Crystal & Symmetry & System & Method & Result & experimental value \\
\hline
Zr8CN2 & C2/m & - & r²SCAN & resistivity times mean free path along worst axis 34.9 ×10⁻¹⁶ Ω m² & - \\
Pd2PbBi & Cmc21 & - & r²SCAN & field gradient Vzz (Bi) -15.3 ×10²¹ V/m²; field gradient's asymmetry (Bi) 0.61; quadrupole coupling size (Bi) 157 MHz; highest NQR line (Bi) 25.3 MHz & - \\
BaPtAg2 & R3m & - & r²SCAN & bulk modulus 53 GPa & - \\
Na2Pd6P & Fm-3m & - & r²SCAN & wavelength (dip in reflectance) 450 nm; reflectance (dip in reflectance) 35 % & - \\
Pd7ZnBi2As2 & C2/m & - & r²SCAN & permittivity at 633 nm (ε1) -14; permittivity at 633 nm (ε2) 21 & - \\
CoAu3Zn4 & P4/mmm & - & r²SCAN & states at Fermi level with spin-orbit coupling 0.26 per eV per atom & - \\
Cs2Pd2RhS4 & Fmmm & - & r2SCAN+rVV10 shifted to the HSE06 gap & refractive index at 589 nm (along a) 2.50; refractive index at 589 nm (along b) 2.46; refractive index at 589 nm (along c) 2.61 & - \\
Na6MnBr6Cl2 & Fm-3m & - & r2SCAN+U+rVV10 & mean spins with what they induce (Mn) 5 μB & - \\
BaLaInSe4 & P21/m & - & r2SCAN+rVV10 & electrons per atom (filled shells, Ba 5p) 6.0; band centre from the valence band top (filled shells, Ba 5p) -13.05 eV; electrons per atom (filled shells, La 5d) 1.7; electrons per atom (filled shells, La 4f) 0.2; band centre from the valence band top (filled shells, La 4f) -1.45 eV; electrons per atom (filled shells, In 5s) 1.0 & - \\
CrFeRuAl & Imm2 & - & r²SCAN & volume 12.8 Å³/atom & - \\
Ti2Pd2Zn3 & C2/m & - & r²SCAN & reflectance (450 nm) 42 %; reflectance (550 nm) 54 %; reflectance (633 nm) 57 %; reflectance (650 nm) 57 % & - \\
Pb2OICl & Cmme & - & r2SCAN+rVV10 & nearest neighbours (Pb–O) 2.36 Å; nearest neighbours (Pb–Cl) 2.92 Å; nearest neighbours (Pb–I) 3.42 Å & - \\
Tl5CmS4 & C2/m & - & r2SCAN+rVV10 shifted to the HSE06 gap & calculated onset above band gap 0.97 eV; onset of direct absorption at 10 per μm 2.13 eV; direct absorption at 589 nm 8.4 per μm; efficiency of an ideal solar cell 0.5 μm thick by direct absorption 10.0 % & - \\
Sr2CaSn6 & C2/m & - & r²SCAN & mean Bader basin volume (Sr) 22.1 Å³; mean Bader basin volume (Ca) 15.3 Å³; mean Bader basin volume (Sn) 36.7 Å³ & - \\
MgGeP & R-3m & - & r²SCAN & states at the Fermi level per eV per atom of its element (Ge 4s) 0.006; states at the Fermi level per eV per atom of its element (Ge 4p) 0.051; states at the Fermi level per eV per atom of its element (P 3p) 0.059 & - \\
Li2PbGeBr6 & R3 & - & r2SCAN+rVV10 & formation energy -1.15 eV/atom & - \\
C9H12CuN4O4 & P-1 & - & r2SCAN+rVV10 & mean Bader charge (Cu) 1.19 e; mean Bader charge (C) 0.53 e; mean Bader charge (O) -1.26 e; mean Bader charge (N) -1.05 e; mean Bader charge (H) 0.27 e & - \\
TlAcTeO6 & P-31c & - & r²SCAN & electron density of states mass 0.42 m_e; effective density of conduction states at 300 K 6.8e+18 per cm³; distance to the next conduction band 0.87 eV; hole mass 6.0 m_e; hole density of states mass 15 m_e; effective density of valence states at 300 K 1.4e+21 per cm³ & - \\
Ca2AgBi & P4/mmm & - & r2SCAN+rVV10 & reflectance (450 nm) 45 %; reflectance (550 nm) 43 %; reflectance (633 nm) 46 %; reflectance (650 nm) 48 % & - \\
LiAsO3 & C2/c & - & r2SCAN shifted to the HSE06 gap & onset of direct absorption at 1 per μm 5.50 eV; calculated onset above band gap 0.19 eV; onset of direct absorption at 10 per μm 6.08 eV; direct absorption at 589 nm 0.00 per μm; efficiency of an ideal solar cell 0.5 μm thick by direct absorption 0.0 % & - \\
NbNi6Te2 & I4mm & - & r²SCAN & interband ε2 (3 eV) 16; interband ε2 (5 eV) 7.2 & - \\
wurtzite MnO & P63mc & - & HSE & sizes of the largest moments within atomic spheres (Mn) 4.03 μB & MnO (Fm-3m): ordered moment = 5 μB (for Mn, neutron diffraction) \\
Zr5Zn2Sb & I4/mcm & - & r²SCAN & states at the Fermi level per eV per atom of its element (Zr 4d) 0.92; states at the Fermi level per eV per atom of its element (Zn 3d) 0.017; states at the Fermi level per eV per atom of its element (Sb 5s) 0.015; states at the Fermi level per eV per atom of its element (Sb 5p) 0.079 & - \\
Sr3Cu2IrO9 & P-3m1 & - & r²SCAN & field gradient Vzz (Cu) -1.55 ×10²¹ V/m²; field gradient's asymmetry (Cu) 0.00; quadrupole coupling size (Cu) 8.25 MHz; highest NQR line (Cu) 4.12 MHz & - \\
FeRu4Ir4 & I4/mmm & - & r²SCAN & unscreened plasma energy of free electrons 5.10 eV; least unscreened plasma energy over polarisations 4.86 eV; plasmonic quality −ε1/ε2 at 633 nm 0.55; sunlight absorbed by an opaque piece 23 %; daylight through a 10 nm film 8 %; width of hyperbolic range 0.00 eV & - \\
C24H23BrO3 & P1 & - & r2SCAN+rVV10 & electron density of states mass 6.7 m_e; effective density of conduction states at 300 K 4.4e+20 per cm³; distance to the next conduction band 0.38 eV; hole mass 8.9 m_e; hole density of states mass 6.7 m_e; effective density of valence states at 300 K 4.3e+20 per cm³ & - \\
MnSbS2 & R-3m & - & r²SCAN & resistivity times mean free path along worst axis 20.3 ×10⁻¹⁶ Ω m²; spin polarisation of current 6 % & - \\
MgCo4Ga3 & R-3m & - & r²SCAN & nearest neighbours (Co–Ga) 2.43 Å; nearest neighbours (Mg–Co) 2.53 Å & - \\
KYMgS3 & P21/m & - & r2SCAN+rVV10 & electron mass (along b) 0.36 m_e; electron mass (along a) 0.70 m_e; electron mass (normal to the ab plane) 6.2 m_e & - \\
Ni2PdPt8 & C2/m & - & r²SCAN & sizes of spin moments (with spin-orbit coupling, Ni) 1.08 μB; sizes of spin moments (with spin-orbit coupling, Pd) 0.15 μB; net spin moment (with spin-orbit coupling) 4.01 μB per formula unit & - \\
Ca2Ni4RuGe3 & P-4m2 & Mössbauer hyperfine parameters of 99Ru & r²SCAN & isomer shift against Ru metal (Ru) -0.16 mm/s; quadrupole coupling (Ru) -0.16 mm/s; field gradient Vzz (Ru) -2.10 ×10²¹ V/m²; field gradient's asymmetry (Ru) 0.00 & - \\
VNiPt & Pmmm & - & r²SCAN & field gradient Vzz (Ni) 2.87 ×10²¹ V/m²; field gradient's asymmetry (Ni) 0.81; quadrupole coupling size (Ni) 11.2 MHz; highest NQR line (Ni) 6.20 MHz & - \\